{"formula": "MoI₄ + (CH₃)₃CNH₂ → Mo((CH₃)₃CNH)I3 + HI (protonolysis, gas phase)", "xc": "PBE0-D3(BJ)//ωB97X-D3(BJ)", "remark": "the same calculation in ωB97M-V missed its lab check on activation energies", "activation enthalpy at 298 K (from separated reactants, triplet path) [kJ/mol]": 30.9}
{"formula": "N_O-H complex near the a-Al₂O₃/a-InGaZn₄O₇ interface", "case": "0.3 Å into the amorphous Al2O3 from interface 1", "xc": "HISS", "remark": "one site in one model; not checked against measurements", "binding energy (positive if bound) relative to a free H atom (charge +1 before and after) [eV]": 4.35, "binding energy (positive if bound) relative to a free H atom (charge -1 before and after) [eV]": -0.01, "binding energy (positive if bound) relative to a free H atom (Fermi level at the CBM of amorphous InGaZn4O7) [eV]": 2.95}
{"formula": "polar orthorhombic (Pca21) Hf₀.₅Zr₀.₅O₂ with La on 6.25% of the cation sites and W on 3.12% of the cation sites", "case": "stress-free, one quasi-random Zr15Hf14La2WO64 cell, uniform polarization reversal with oxygen crossing the cation planes, through Pbcm", "xc": "HSE06 on r2SCAN+rVV10 geometries", "remark": "not checked against measurements", "switching barrier [meV per formula unit]": 170.2}
{"formula": "As vacancy close to the In₀.₅Ga₀.₅As(110)/Al₂O₃ interface", "case": "3.1 Å into the In0.5Ga0.5As from interface 1, the upper (110) face of In0.5Ga0.5As against Al2O3, at a site bonded to 2 Ga + 2 In", "xc": "HISS", "remark": "one site in one model; includes a wider rearrangement of the stack; not converged with the cell's size; the same calculation in HSE06 missed its lab check", "effective correlation energy U (charge +1) [eV]": 0.85, "effective correlation energy U (charge 0) [eV]": 0.05, "effective correlation energy U (charge -1) [eV]": 0.59, "effective correlation energy U (charge -2) [eV]": -0.13}
{"formula": "amorphous In-Zn oxide (In:Zn = 1:1)", "case": "O atom (bonded to 1 In and 2 Zn; to 2 In and 2 Zn without the defect; 3.81 Å from the defect) at interstitial H (charge -1; as a hydroxyl; nearest metals Zn at 2.4 Å, Zn at 2.5 Å, Zn at 2.8 Å, Zn at 2.8 Å and Zn at 2.8 Å)", "xc": "DFT-r2SCAN", "remark": "such values missed their lab check; a learned potential made the glass; it may ionize in a larger cell; metals trap two of the electrons, and in HSE06 such forms are almost never as stable as charge +1; the sign means little, as η is near 1", "quadrupole coupling C_Q of ¹⁷O [MHz]": 2.79, "field-gradient asymmetry η": 0.92}
{"formula": "S diffusion along the Σ13 (431)[-111] symmetric tilt grain boundary in fcc Cu", "xc": "DFT-r2SCAN", "remark": "this method missed its lab check", "migration barrier of the pair of substitutional S and a vacancy on Cu sites (along [-111]) [eV]": 1.17, "migration barrier of the pair of substitutional S and a vacancy on Cu sites (along [2-57]) [eV]": 1.17}
{"formula": "F-43m AlAs containing 6.8×10²⁰ cm⁻³ of Si_Al defects (3.12% of Al sites)", "case": "periodic array of neutral dopants, at the undoped r2SCAN lattice, no spin-orbit coupling", "xc": "LAK on r2SCAN geometries", "remark": "not checked against measurements", "shift of the valence band edge on doping (aligned at the host's cores) [eV]": -0.032, "spectral weight kept by the valence band edge [%]": 99, "share of the valence band edge on Si [%]": 0.4, "shift of the conduction band edge on doping (aligned at the host's cores) [eV]": -0.059, "spectral weight kept by the conduction band edge [%]": 97, "share of the conduction band edge on Si [%]": 5.2}
{"formula": "amorphous Ga-Zn oxide (Ga:Zn = 1:2)", "case": "Zn atom (bonded to 3 O; to 4 O without the defect; 1.63 Å from the defect) at an O vacancy with one H 3.9 Å away (charge -1; as H on metal; the missing O was bonded to 4 Zn; the metals nearest to the vacant site are Zn at 1.6 Å, Zn at 1.8 Å, Zn at 1.9 Å, Zn at 2.1 Å and Zn at 2.9 Å)", "xc": "LAK on r2SCAN geometries", "remark": "such values missed their lab check; a learned potential made the glass; it may ionize in a larger cell; metals trap two of the electrons, and in HSE06 such forms are almost never as stable as charge +1", "quadrupole coupling C_Q of ⁶⁷Zn [MHz]": -14.1}
{"formula": "otherwise H-terminated AlN(0001)", "case": "reaction Ga(C2H5)3(g) + NH2* → NH(Ga(C2H5)2)* + C2H6(g) (exchange with a surface group; the two bonds swap partners) at a surface Al atom, H on three top atoms in four, a neighbouring Al bears H, 1.00 nm² cell", "xc": "RPBE//r2SCAN+rVV10", "remark": "not checked against measurements; a higher saddle may lie on the way; a lower path may exist; the saddle covers only a later part of the step; the saddle may be that of another motion; the surface rearranged as it relaxed", "activation barrier (from an intermediate) [eV]": 1.25, "transition-state energy (relative to the separated reactants) [eV]": 0.29, "overall barrier (largest rise from any state to a later one, desorption included) [eV]": 1.25}
{"formula": "amorphous In-Ga-O with In:Ga = 1:5", "case": "O atom (bonded to 1 In and 2 Ga; 2.42 Å from the defect) at an O vacancy holding one H (charge -1; as H on metal; the missing O was bonded to 1 In and 2 Ga; nearest metals Ga at 1.7 Å, In at 1.9 Å, Ga at 2.1 Å, Ga at 3.1 Å and Ga at 3.6 Å)", "xc": "LAK on r2SCAN geometries", "remark": "such values missed their lab check; a learned potential made the glass; metals trap two of the electrons, and in HSE06 such forms are almost never as stable as charge +1", "quadrupole coupling C_Q of ¹⁷O [MHz]": 5.78}
{"formula": "the aqueous cleavage of the Sc-N bond of Sc(OH)2(H2O)-NHSc(OH)2(H2O) (a cluster model of ScN) by H3PO4", "case": "3 further explicit waters, etchant at 1 mol/L, a path on which the metal first binds the new group", "xc": "LC-ωPBE-D3(BJ)/SMD//B3LYP-D4", "remark": "this method missed its lab check; the change with temperature is unreliable; the metal has fewer neighbors than in many solids, so may react far more easily than its film; the metal may hold too few waters; ωB97M-V's barriers on metals are below measured ones; forms with a further bridge, which can be much lower, were left out", "log10 of the Eyring rate per bond in s⁻¹ (80 °C, 1 mol/L of etchant)": 2.9, "log10 of the Eyring rate per bond in s⁻¹ (160 °C, 1 mol/L of etchant)": 4.8}
{"formula": "gas-phase dissociative ionization e⁻ + Mg(SMe)2 → Mg(SMe) + SMe⁺ (rearranged) + 2 e⁻", "xc": "B2GP-PLYP-D3(BJ)//ωB97X-D3(BJ)", "remark": "not checked against measurements", "thermochemical threshold energy at 0 K [eV]": 11.04}